DFT results

- FrK(ClO4)2 in R-3m: r2SCAN electric field gradient Vzz at Cl -0.131 ×10²¹ V/m², asymmetry parameter of the electric field gradient at Cl 0.00, absolute value of the nuclear quadrupole coupling constant of chlorine 0.260 MHz, frequency of the uppermost Cl NQR line 0.130 MHz
- LaRh2Al2 in P4/nmm: r2SCAN reflectivity at 450 nm 57 %, reflectivity at 550 nm 55 %, reflectivity at 633 nm 52 %, reflectivity at 650 nm 53 %
- Co3NiSi4 in R3: r2SCAN ρ × λ (worst axis) 25.1 ×10⁻¹⁶ Ω m²
- La3Ni2In3 in C2/m: r2SCAN (remark: metallic, and in good metals electrons carry most of the heat) bulk-to-shear modulus ratio 2.30, vl 3.61 km/s, shear-wave speed cs 1.90 km/s, Debye-averaged speed of sound 2.12 km/s, TD 216 K, minimum lattice thermal conductivity κ_min 0.48 W m-1 K-1
- CsTlI4 in P2_1/c: r2SCAN+rVV10 density of states effective mass for electrons 0.85 mₑ, NC (300 K) 2e+19 cm⁻³, energy offset of the second conduction band from the first 0.00 eV, effective mass (holes) 1.4 mₑ, hole DOS effective mass 3.9 mₑ, effective density of states in the valence band at 300 K 2e+20 cm⁻³
- KPbPSe4 in P21/m: r2SCAN+rVV10 ΔEf -0.66 eV/atom
- SrNiPtAl5 in Imm2: r2SCAN minimum nickel–aluminum bond distance d_min 2.26 Å, minimum platinum–aluminum bond distance d_min 2.41 Å, minimum strontium–nickel bond distance d_min 3.32 Å
- BaZn2GaSn in I4mm: r2SCAN real part ε1 of the complex permittivity for 633 nm light 5.8, dielectric loss factor ε″ at 633 nm wavelength 21
- MgTi2FeIr2Ga2 in P-4m2: r2SCAN absolute value of the nuclear quadrupole coupling constant of titanium 8.29 MHz, frequency of the uppermost Ti NQR line 1.66 MHz, electric field gradient Vzz at Fe -0.30 ×10²¹ V/m², asymmetry parameter of the electric field gradient at Fe 0.00, electric field gradient Vzz at Ga -0.51 ×10²¹ V/m², asymmetry parameter of the electric field gradient at Ga 0.23
- RbTlTcBr6 in C2/c: r2SCAN+rVV10 me* 13.00 mₑ
- Cs3AuH4 in Imm2: r2SCAN+rVV10 ΔEf -0.25 eV/atom
- Cu2ZnSi in R3m: r2SCAN minimum copper–silicon bond distance d_min 2.47 Å, minimum copper–zinc bond distance d_min 2.59 Å